First-principles data

* gaseous IrCp, name: (cyclopentadienyl)iridium: ωB97M-V//ωB97X-D3(BJ) (remark: the singlet is spin-contaminated, so the true gap is probably about twice this) electronic energy of the singlet relative to the triplet 0.26 eV